Computed values

crystal & case & functional & remark & result \\
\hline
hydroxylated α-Al2O3(0001), with 5.1 terminal OH and 5.1 bridging OH per nm² & C atom (in C2H8N, which has no bond to the surface; bonded to 3 H and N; one of 2 alike) of reacted HNMe2 (turned into C2H8N (with H from the slab, with no bond to the surface)), coverage 0.73 per nm² & r2SCAN ΔSCF on r2SCAN+rVV10 geometries & other products may be lower & core-level C 1s binding energy (from the vacuum level of the adsorbate-free surface, calibrated to one measured line) 292.56 eV \\
amorphous ternary oxide containing indium and zinc in a mole ratio of 1 to 3 & O atom (bonded to 2 In and 2 Zn; to 1 In and 2 Zn without the defect; 3.99 Å from the defect) at an O vacancy holding two H (charge 0; as two H on metals; the missing O was bonded to 1 In and 3 Zn; nearest metals In at 2.0 Å, Zn at 2.1 Å, Zn at 2.1 Å, Zn at 2.3 Å and In at 3.3 Å) & r²SCAN & such values missed their lab check; a learned potential made the glass & quadrupole coupling C_Q of ¹⁷O -1.67 MHz; field-gradient asymmetry η 0.67 \\
reaction Hf(MeCp)(NH3)* → Hf(MeCp)(NH2)* + H* on Hf/N-terminated HfN(100) & - & harmonic transition-state theory on r2SCAN+rVV10//rev-vdW-DF2 & the same calculation in rev-vdW-DF2 missed its lab check on barriers; the barrier may be too low, as DFT didn't follow the whole path & log10 of the forward rate constant in s⁻¹ (200 °C) 11.5; log10 of the forward rate constant in s⁻¹ (300 °C) 11.6; log10 of the forward rate constant in s⁻¹ (400 °C) 11.6; log10 of the backward rate constant in s⁻¹ (300 °C, per site at unit coverages) -8.9 \\
conversion of the ring species cyclo[C(CH$_{2}$CH$_{3}$)(SiI$_{3}$)CHCHCHCH]* to cyclo[C(CH$_{2}$CH$_{3}$)(SiI$_{2}$)CHCHCHCH]* with release of I* onto Co/Si-terminated CoSi$_{2}$(110) & - & harmonic transition-state theory on r2SCAN+rVV10//rev-vdW-DF2 & the same calculation in rev-vdW-DF2 missed its lab check on barriers; further bonds break past the saddle & log10 of the forward rate constant in s⁻¹ (200 °C) 10.4; log10 of the forward rate constant in s⁻¹ (300 °C) 10.9; log10 of the forward rate constant in s⁻¹ (400 °C) 11.3; log10 of the backward rate constant in s⁻¹ (300 °C, per site at unit coverages) -8.9; log10 of the reaction probability per collision from the gas (300 °C) 0.0 \\
AlN(0001) with 0.75 ML OH and 0.25 ML H$_{2}$O together capping every top Al atom & N atom (in C2H8N, which has no bond to the surface; bonded to 2 H and 2 C; donating 2 H bonds to O) of reacted HNMe2 (turned into C2H8N (with H from the slab, with no bond to the surface)), adsorption density 1.00 nm⁻² & PBEsol ΔSCF on r2SCAN+rVV10 geometries & not checked against measurements; the slab has an unscreened polarization field; the surface is metastable, as it has a lower form; other products may be lower & core-level N 1s binding-energy shift (relative to N bonded to H and 2 C in gaseous HNMe2) 1.36 eV \\
amorphous Hf2Si2O5N2 & reaction Hf-N + H2 → Hf-H + H-N of one molecule with one Hf-N bond, at one 2.01 Å bond picked for a low transition state, with the attacked Hf bonded to 3 O and 2 N, and the leaving N to 4 Hf at angles of 96°, 103° and 151° to the bond & r2SCAN+rVV10 & a learned potential made the glass; the attacked bond doesn't fully break & zero-point correction to the transition-state energy (relative to the free gas and the empty glass) 0.10 eV \\
periclase (magnesium oxide) & Ti-N pair (Ti$_{Mg}$–N$_{O}$), charge 0, spin 1/2, about C4v symmetry, nucleus: N with 1 Ti at 1.89 Å and 5 Mg at 2.12 to 2.16 Å, part of the defect, 1.89 Å from the atom with the most spin & HSE06 & - & net p spin on the atom (in its PAW sphere) -0.027 electrons \\
reaction TaCp2* + H* → Ta(Cp)* + CpH* on N-terminated ε-TaN(10-11) & - & rev-vdW-DF2 & the barrier may be far too high, as the path may not begin at the reactant's lowest pose & Ta-C distance in the transition state (breaking bond) 2.46 Å; C-H distance in the transition state (forming bond) 1.54 Å; magnitude of the transition state's imaginary frequency (rigid slab) 937 cm-1; net Bader charge on the adsorbate in the transition state -0.42 e; zero-point correction to the forward barrier -0.19 eV \\